First-principles data

r2SCAN gives YMn2GeSi (I4mm) a d(log moment)/d(log volume) of 0.82 and an incompressibility K of 90.2 GPa.
r2SCAN gives tetragonal Ti2TaPt (P4_2/mmc) a d(log moment)/d(log volume) of 3.26 and an incompressibility K of 192 GPa.